Computed values

- Cu substituting for W at the (112)[1-10] symmetric tilt grain boundary in C11b WSi2, one solute atom per 0.82 nm²: RPBE (remark: not checked against measurements) minimum segregation energy over all sites, relative to a substitutional site in bulk WSi$_2$ (negative if bound) -0.33 eV